First-principles data

According to vdW-DF2, orthorhombic ordered Ba$_{0.5}$Ca$_{0.5}$Ag$_{2}$GeS$_{4}$ [#16] (remark: doubtful: it includes the strain energy of another functional's geometry) has a formation energy of -0.86 eV/atom. At the HSE06 level, cubic AgRa$_{2}$ReO$_{6}$ [#225] shows a density of 8.933 g/cm³, a mean distance to the nearest neighbour of 2.160 Å, a lattice constant a of 8.555 Å and a mean distance from the Ag site to its 6 nearest neighbours of 2.402 Å. According to PBEsol, tetragonal Ti$_{3}$Fe$_{2}$Pd [#123] (under biaxial strain of +3% in the (001) plane) has a density of states within about 0.2 eV of the Fermi level of 0.895 states/eV per atom, an energy relative to the unstrained cell of 16.71 meV/atom and a mean in-plane stress, positive in tension of 5.855 GPa. According to HSE06, Rb2PdH6 [Fm-3m] has a calculated band gap of 4.54 eV. According to mTASK, tetragonal TiTaNiCu$_{2}$ [#129] (remark: doubtful) has a density of states within about 0.2 eV of the Fermi level of 0.401 states/eV per atom. At the SevenNet-0 (machine-learned potential) level, tetragonal USn$_{3}$ [#123] (under biaxial strain of +4.5% in the (110) plane) shows an energy relative to the unstrained cell of 28.98 meV/atom and a mean in-plane stress, positive in tension of 4.265 GPa. At the vdW-DF3-opt1 level, hexagonal YGe [#194] (relaxed from the NiAs structure type) shows a formation energy of -0.63 eV/atom. According to HSE06+D3(BJ), orthorhombic AlOBr [#59] (remark: doubtful) has a hole mass (harmonic mean over directions) of 1.044 m_e. At the r2SCAN level, VF3 [Pm-3m] (spins 90° spiral) shows a density of states within about 0.4 eV of the Fermi level of 0.642 states/eV per atom, a largest spin moment on one atom of 1.528 μB and an energy relative to the parallel start of 29.05 meV per V atom. According to LDA, AuS2Cl [C2221] (remark: doubtful: it relaxed to a cell whose proportions differ from the given one's by over 8%) has a lowest optical phonon at the zone centre (negative if imaginary) of 44.45 cm⁻¹. According to LAK, cubic MgHfCo$_{2}$ [#225] has a formation energy of -0.03 eV/atom. At the HSE06 level, orthorhombic Ni$_{5}$ZnAl$_{2}$ [#65] (remark: doubtful: it includes the strain energy of another functional's geometry) shows a formation energy of -0.48 eV/atom. According to HSE06, tetragonal Sr$_{2}$Sc$_{2}$O$_{5}$ [#123] (under biaxial strain of -1.5% in the (100) plane) has a calculated band gap of 3.56 eV. According to PBEsol, trigonal Co$_{2}$Cu$_{7}$ [#162] (cell parameters taken from Co$_{2}$Pt$_{7}$) (remark: doubtful) has a magnetocrystalline anisotropy (positive for an easy axis) of -0.033 meV/atom and a magnetocrystalline anisotropy per volume (positive for an easy axis) of -0.367 MJ/m³. At the MN15-L level, 3R-TaS$_{2}$ [#160] (uniaxial strain ∥ [1$\bar{1}$00]: +1%) shows a calculated band gap of 0.00 eV. According to MACE-MPA-0 (machine-learned potential), Hf5In11 [P4mm] has an elastic constant C44 of 34.86 GPa, a Poisson's ratio (Hill average) of 0.328, a longitudinal speed of sound in a polycrystal of 3.547 km/s, a transverse speed of sound in a polycrystal of 1.796 km/s and an elastic Debye temperature of 213.4 K. At the LDA level, monoclinic CoIrPt$_{2}$Cu$_{2}$ [#12] shows a calculated band gap of 0.00 eV. At the mTASK level, CTe2 [P42/mnm] (remark: doubtful) shows a hole mass (harmonic mean over directions) of 1.191 m_e. At the HSE06 level, stannite Cu$_{2}$HgSiTe$_{4}$ [#121] (4 GPa) shows a lattice constant a of 6.022 Å, a lattice constant c of 11.64 Å, a density of 6.814 g/cm³, a mean distance to the nearest neighbour of 2.541 Å, a shortest distance from Te to its first shell of neighbours of 2.498 Å and a longest distance from Te to its first shell of neighbours of 2.785 Å. When Cu2HgSiTe4 (stannite, I-42m) at ambient pressure is measured, a = 6.092, c = 11.831 Å (300 K). When Cu2HgSiTe4 (tetragonal, I-42m) at ambient pressure is measured, the density is 6.5416 g/cm³ (calculated from X-ray cell). At the PBEsol level, tetragonal TiMn$_{2}$Fe$_{5}$ [#139] (remark: doubtful: it relaxed to a cell whose proportions differ from the given one's by over 8%; without LO-TO splitting) shows a highest zone-center phonon frequency of 324 cm-1. According to OFR2, cubic Ba$_{2}$FePtO$_{6}$ [#225] (+1.6% equibiaxial strain in (110), other strain components zero) has a calculated band gap of 0.00 eV. At the r2SCAN level, Hf3Fe4Al [R-3m] shows a lattice constant a of 4.314 Å, a lattice constant c of 21.21 Å, a density of 11.45 g/cm³ and a mean distance to the nearest neighbour of 2.592 Å. According to r2SCAN, FeIr2 [P21/m] has a net magnetic moment of 0.00 μB/atom. According to PBEsol+SOC, cubic ZrCuF$_{6}$ [#225] (remark: doubtful: the average over energy may be far from the value at the Fermi level itself, and can even change the other way) has a density of states within about 0.2 eV of the Fermi level of 0.500 states/eV per atom.